Calculations on off-center F on Al's site in Ni2Al3 (P-3m1) (the 1a Al site) with PBEsol (remark: not checked against measurements) yield a formation energy relative to the most stable F site in the extreme Ni-rich limit, where a native defect has zero formation energy of 2.63 eV, a formation energy relative to the most stable F site in the extreme Al-rich limit, where a native defect has zero formation energy of 4.16 eV and an E$_f$ − E$_f$,min for F sites at mid-range chemical potentials of 3.39 eV.
Calculations on interstitial F in Mo (Im-3m) with PBEsol (remark: not checked against measurements) yield a formation energy relative to the most stable F site of 0.42 eV.
Calculations on fluorine displaced off-center from the rhodium lattice site in cubic RhAl (Pm$\bar{3}$m) with RPBE (remark: not checked against measurements) yield a formation energy relative to the most stable F site in the extreme Rh-rich limit, where a native defect has zero formation energy of 0.28 eV, a formation energy relative to the most stable F site in the extreme Al-rich limit, where a native defect has zero formation energy of 0.00 eV and an E$_f$ − E$_f$,min for F sites at mid-range chemical potentials of 0.00 eV.
With r2SCAN, we obtain for interstitial F in Mo3Al (Pm-3n) (remark: not checked against measurements) a formation energy relative to the most stable F site in the extreme Mo-rich limit, where a native defect has zero formation energy of 0.48 eV, a formation energy relative to the most stable F site in the extreme Al-rich limit, where a native defect has zero formation energy of 0.14 eV and an E$_f$ − E$_f$,min for F sites at mid-range chemical potentials of 0.00 eV.
Calculations on fluorine displaced off-center from the nickel lattice site in cubic NiAl (Pm$\bar{3}$m) with r2SCAN (remark: not checked against measurements) yield a formation energy relative to the most stable F site in the extreme Ni-rich limit, where a native defect has zero formation energy of 0.00 eV, a formation energy relative to the most stable F site in the extreme Al-rich limit, where a native defect has zero formation energy of 0.00 eV and an E$_f$ − E$_f$,min for F sites at mid-range chemical potentials of 0.00 eV.
With PBEsol, we obtain for interstitial F in Ru2Al3 (I4/mmm) (remark: not checked against measurements) a formation energy relative to the most stable F site in the extreme Ru-rich limit, where a native defect has zero formation energy of 0.09 eV, a formation energy relative to the most stable F site in the extreme Al-rich limit, where a native defect has zero formation energy of 1.99 eV and an E$_f$ − E$_f$,min for F sites at mid-range chemical potentials of 0.90 eV.
Calculations on interstitial F in Nb (Im-3m) with RPBE (remark: not checked against measurements) yield a formation energy relative to the most stable F site of 0.00 eV.
With r2SCAN, we obtain for fluorine at an interstitial site (F$_{i}$) in orthorhombic TiSi$_2$ (Cmcm) (remark: not checked against measurements) a formation energy relative to the most stable F site in the extreme Ti-rich limit, where a native defect has zero formation energy of 2.27 eV, a formation energy relative to the most stable F site in the extreme Si-rich limit, where a native defect has zero formation energy of 1.77 eV and an E$_f$ − E$_f$,min for F sites at mid-range chemical potentials of 1.66 eV.
With r2SCAN, we obtain for fluorine at an interstitial site (F$_{i}$) in orthorhombic NiSi (Pnma) (remark: not checked against measurements; a host atom left its site as it relaxed) a formation energy relative to the most stable F site in the extreme Ni-rich limit, where a native defect has zero formation energy of 1.85 eV, a formation energy relative to the most stable F site in the extreme Si-rich limit, where a native defect has zero formation energy of 1.73 eV and an E$_f$ − E$_f$,min for F sites at mid-range chemical potentials of 0.80 eV.
Calculations on fluorine displaced off-center from the silicon lattice site in cubic NiSi$_2$ (Fm$\bar{3}$m) with RPBE (remark: not checked against measurements; the real crystal may never be dilute in its defects) yield a formation energy relative to the most stable F site in the extreme Ni-rich limit, where a native defect has zero formation energy of 0.00 eV, a formation energy relative to the most stable F site in the extreme Si-rich limit, where a native defect has zero formation energy of 0.62 eV and an E$_f$ − E$_f$,min for F sites at mid-range chemical potentials of 0.00 eV.